Calculated properties

1. bare ruthenium(0001) versus amorphous Al₂O₃, OH coverage 7.2 nm⁻², initial uptake of (ethylcyclopentadienyl)(pyrrolyl)ruthenium with no inhibitor, p_precursor = 10 Pa: transition-state theory on optB88-vdW//r2SCAN+rVV10 (no better than guessing on published processes) (remark: r2SCAN+rVV10 missed its lab check on sticking probabilities; first steps on ideal surfaces, not a film's selectivity; one patch of a glass that a learned potential made; the limits are for a further step that takes 1 s or no time; the slab has a lower form; this approach missed its lab check on selectivity; uptake on Al2O3 is rough; uptake on Ru(0001) may be too high) lower bound on the orders of magnitude by which uptake is faster on Ru(0001) than on Al₂O₃ at 350 °C 0.0, log10(uptake rate on Ru(0001) / uptake rate on Al₂O₃) at 350 °C, upper limit 2.5